Simulation summary

Q: What does r2SCAN give for Ru substituting for Al (site 5 of 6) in Al6P2AsSb3 in Pmm2 (1 in 24)?
A: The unit-cell edge length a is 4.112 angstrom, the lattice constant b is 4.122 angstrom, the lattice parameter c is 17.70 angstrom, the average bond length at the dopant site (4 nearest neighbors) is 2.554 angstrom and the relative change in mean atomic volume is -0.426 %.

Task: estimate the HSE06@PBE result for a film, in (11$\bar{2}$0) orientation, of PtK$_{2}$C$_{2}$ (approximately 10 Å thick, indexed in the ordered unit cell, with Rb on the outermost K sites).
Answer: calculated VBM–CBM gap 1.58 eV

Q: What does PBE give for YAlO$_{3}$ in P3m1, trigonal?
A: The calculated minimum direct band gap is 3.103 eV.

Task: estimate the LDA result for the (10-10) surface of TiS in P63/mmc (11.0 Å film).
Answer: mean distance to the closest neighbouring atom 2.378 angstrom, slab thickness between the outermost nuclei 10.19 angstrom and minimum interatomic distance 2.307 angstrom

Q: What does rVV10 give for the (0001) facet of Mo$_{2}$Nb in P$\bar{3}$m1, trigonal (11.2-Å-thick slab)?
A: The electronic density of states near the Fermi level (within about 0.2 eV) is 0.907 states/eV per atom.

Task: estimate the PBE result for the (10$\bar{1}$0) facet of NiAs-type chromium antimonide in P6$_{3}$/mmc, hexagonal (3.5-Å-thick slab).
Answer: electronic density of states near the Fermi level (within about 0.2 eV) 1.032 states/eV per atom, degree of spin polarisation around E$_{F}$ 20.63 % and max. atomic spin moment m$_{s}$ 3.158 Bohr magnetons

Q: What does PW91 give for HfTaNbC3 in I4mm (remark: doubtful: it includes the strain energy of another functional's geometry)?
A: The ΔE$_{f}$ is -0.78 eV/atom.

Task: estimate the LDA result for a neutral vacancy on the Si sublattice (next to 3 Mo, 5 Si and 2 W) in ordered W$_{0.5}$Mo$_{0.5}$Si$_{2}$ in P2$_{1}$/m, monoclinic (24-atom simulation cell, with respect to the elemental phases) (remark: doubtful: it includes the strain energy of another functional's geometry).
Answer: formation energy 3.38 eV